First-principles data

We ran r2SCAN on Na3SbO3 (No. 217) (remark: signs depend on the cell's orientation) and found that its frequency-doubling coefficient d14 is -0.29 pm/V.
We ran r2SCAN shifted to the HSE06 gap on Na4Cr3VSe8 (No. 166) and found that its birefringence at 589 nm is 0.345.
When a pair made of lanthanum on the zirconium site and lanthanum on the zirconium site (LaZr–LaZr) in zircon-type ZrSiO4 is calculated with PBE0, the metastable (-/2-) charge transition level above the VBM is 1.14 eV.
When V2MnB2 (No. 71) is calculated with r2SCAN (remark: The state that began with all its spins parallel has moments of quite other sizes and reversed spins on V, and lies 6.0 meV per spin above this order in r2SCAN, which is far less than spins in those directions do in the model. So its spins don't follow the model, and none of these values can be relied on), the paramagnetic Curie–Weiss temperature is 103 K.
We ran r2SCAN with HSE06 band edges on Al on Ga's site in alpha-Ga2O3 (R-3c) (in the growth that favours it most) and found that its formation energy in the +2 charge state with the Fermi level at the valence band maximum is -0.67 eV, its formation energy in the +1 charge state with the Fermi level at the valence band maximum is -0.64 eV and its formation energy in the 0 charge state with the Fermi level at the valence band maximum is 0.11 eV.
When conduction electrons in orthorhombic Y2TiO5 (No. 62) is calculated with r2SCAN + SOC, the Seebeck coefficient S at room temperature and doping concentration 1e+21 cm⁻³ is -79 uV/K.
We ran r2SCAN with HSE06 band edges on nitrogen on the oxygen site (NO) in RbLaW2O8 (rubidium lanthanum tungstate) (No. 12) (site 4i at 0.49 0 0.65, in the growth that favours it most) and found that its formation energy in the +2 charge state with the Fermi level at the valence band maximum is -0.29 eV.
When Pd8PtSb2 (No. 71) is calculated with r2SCAN, the Pt-site V_zz is -2.17 ×10²¹ V/m² and the asymmetry parameter η of the Pt EFG tensor is 0.69.
We ran r2SCAN + SOC on TiTa14Cr (Cmmm) and found that its orbital contribution to the Ti magnetic moment with spins oriented along the a axis is -0.099 μB and its μ_orb of Ti (spins ∥ b) is -0.090 μB.
We ran r2SCAN with HSE06 band edges on nitrogen on the oxygen site (NO) in Ca3SiO (No. 74) (in the growth that favours it most) (remark: Its formation energy is below zero at every Fermi level, so either the crystal takes up this defect in bulk, or a competing phase that would limit it isn't listed) and found that its energy of defect formation with the Fermi level at the gap centre is -0.43 eV.
We ran r2SCAN with HSE06 band edges on Nb on Hf's site in Hf7TiO16 (P1) (site 1a at 0.48 0.48 0.5, in the growth that favours it most) (remark: further charges may be stable) and found that its formation energy in the +1 charge state with the Fermi level at the valence band maximum is -3.39 eV and its formation energy in the 0 charge state with the Fermi level at the valence band maximum is 0.56 eV.
When Yb on InGaP2(110) is calculated with r2SCAN with HSE06 band edges (remark: this method failed a lab check: a barrier's change between two contacts on one III–V crystal; this method failed a lab check: a barrier's change between two nitrides or other such compounds on Si or Ge), the Schottky barrier to the conduction band is 0.60 eV.
When NaBr2Cl6 (No. 15) is calculated with HSE06, the max. abs. magnetic moment per Br atom (within atomic spheres) is 0.17 μB and the max. abs. magnetic moment per Cl atom (within atomic spheres) is 0.13 μB.
When chromium on the lithium site (CrLi) in Rb2Li14Pb3O14 (No. 71) (site 8l at 0 0.35 0.27) is calculated with r2SCAN with HSE06 band edges (remark: further charges may be stable), the (4+/3+) charge transition level above the VBM is 0.43 eV.
When 193Ir Mössbauer spectroscopy of Ni3IrGa4 (No. 139) is calculated with r2SCAN, the quadrupole splitting (QS) at the Ir site is 0.62 mm/s, the Ir-site V_zz is 4.04 ×10²¹ V/m² and the asymmetry parameter η of the Ir EFG tensor is 0.00.
We ran r2SCAN on 197Au Mössbauer spectroscopy of La6RhIr2Au (No. 146) and found that its quadrupole splitting (QS) at the Au site is -0.27 mm/s, its Au-site V_zz is -2.58 ×10²¹ V/m² and its asymmetry parameter η of the Au EFG tensor is 0.00.
When WMoFeB2 (Imm2) is calculated with r2SCAN + SOC, the orbital magnetic moment of tungsten with spins along [013] is -0.006 μB, the orbital magnetic moment of molybdenum with spins along [013] is -0.004 μB and the orbital magnetic moment of iron with spins along [013] is 0.073 μB.
We ran r2SCAN on 193Ir Mössbauer spectroscopy of Ti3MnIr2 (No. 123) and found that its quadrupole splitting (QS) at the Ir site is -1.07 mm/s, its Ir-site V_zz is -6.96 ×10²¹ V/m² and its asymmetry parameter η of the Ir EFG tensor is 0.00.
We ran r2SCAN+rVV10 with HSE06 band edges on the Bi2Te3(0001)/Si(111) heterojunction and found that its valence-band edge of Bi2Te3 above that of Si is 0.11 eV and its conduction-band edge of Bi2Te3 above that of Si is -0.92 eV.
When Sr2BN2Br (No. 166) (at 300 K) is calculated with r2SCAN, the median group velocity v_g of the heat carriers in the direction of maximum thermal conductivity is 1.6 km s⁻¹ and the median τ_ph (heat carriers, highest-κ direction) is 9.2 ps.
We ran r2SCAN + SOC on Hf3Co8Ni (No. 160) and found that its magnetocrystalline anisotropy K is 1.20 MJ/m³, its magnetocrystalline anisotropy energy is 0.15 meV per magnetic atom, its anisotropy field B_a is 3.8 T, its magnetic hardness parameter is 1.56 and its upper limit of the energy product is 124 kJ/m³.
When EuMg2OsH8 (No. 164) is calculated with r2SCAN+U, the Curie temperature is 2.8 K and the spin wave stiffness D is 1.3 meV Å².
When NaCeF4 (I41/amd) is calculated with r2SCAN+U shifted to the HSE06 gap, the ordinary index n_o at 589 nm (E ⊥ c) is 1.46 and the index of refraction for c-polarized light (589 nm) is 1.48.
We ran r2SCAN + SOC on Rb2MnH5 (No. 123) and found that its Mn orbital magnetic moment (spin quantization axis along c) is -0.007 μB and its orbital contribution to the Mn magnetic moment with spins oriented along the a axis is 0.007 μB.
We ran r2SCAN on 197Au Mössbauer spectroscopy of Pd2PtAg2Au2 (No. 12) and found that its quadrupole splitting (QS) at the Au site is -0.55 mm/s, its Au-site V_zz is -5.20 ×10²¹ V/m² and its asymmetry parameter η of the Au EFG tensor is 0.17.
We ran r2SCAN on SrIrB (No. 64) and found that its Ir-site V_zz is -56.2 ×10²¹ V/m² and its asymmetry parameter η of the Ir EFG tensor is 0.21.
We ran r2SCAN + SOC on holes in CaPbO3 (Pnma) (remark: The undoped crystal's own electrons and holes change the coefficient by 10 μV/K or more up to 10¹⁸ per cm³ at 900 K, and the second set's often at heavier doping and lower temperature too. Those values hang on the gap, and on giving electrons and holes the same relaxation time. r2SCAN usually makes a gap too narrow. HSE06 gives these bands a gap of 1.70 eV) and found that its maximum power factor divided by relaxation time at 600 K is 43 ×10¹⁰ W/(m K² s) and its maximum power factor divided by relaxation time at 900 K is 47 ×10¹⁰ W/(m K² s).
We ran r2SCAN on HfCoNiPt (No. 47) and found that its Hf-site V_zz is 6.02 ×10²¹ V/m², its unsigned quadrupole coupling constant (QCC) of Hf is 490 MHz and its highest Hf NQR frequency is 105 MHz.
We ran r2SCAN on 193Ir Mössbauer spectroscopy of MgIrO4 (No. 30) and found that its quadrupole splitting (QS) at the Ir site is -4.99 mm/s, its Ir-site V_zz is -32.3 ×10²¹ V/m² and its asymmetry parameter η of the Ir EFG tensor is 0.10.
When fluorine on the oxygen site (FO) in Y3BiO3 (No. 12) (site 4i at 0.31 0 0.59, in the growth that favours it most) is calculated with r2SCAN with HSE06 band edges (remark: further charges may be stable), the energy of defect formation with the Fermi level at the gap centre is 0.53 eV.
We ran r2SCAN on La3MnInS7 (No. 173) and found that its mean-field ordering temperature is 266 K, its paramagnetic Curie–Weiss temperature is -274 K, its magnon bandwidth is 27 meV, its maximum magnon propagation speed is 13 km s⁻¹ and its lowest spin-wave speed c_min is 0.81 km s⁻¹.
We ran r2SCAN on Y7Ir3 (No. 186) and found that its Ir-site V_zz is 20.3 ×10²¹ V/m², its asymmetry parameter η of the Ir EFG tensor is 0.60, its unsigned quadrupole coupling constant (QCC) of Ir is 401 MHz and its highest Ir NQR frequency is 212 MHz.